Calculated properties

| Formula | System | Method | Number of vacant B sites left | Number of vacant N sites left | Number of atoms left out of place (interstitial, shifted or on another element's site) | Number of atoms that took a like atom's site | Final distance of the struck atom from its site [Å] |
|---|---|---|---|---|---|---|---|
| BN | B primary knock-on atom (PKA), hexagonal BN structure, atom with 3 N neighbours, 192 atoms at 0 K, lattice from r2SCAN+rVV10, recoil direction [1 -0.49 -0.51 -0.02] (31° from a bond), passing 0.1 Å from the B atom 2.5 Å along the path, one run with a 67.5 eV recoil | r2SCAN molecular dynamics | 0.00 | 1 | 4 | 1 | 1.0 |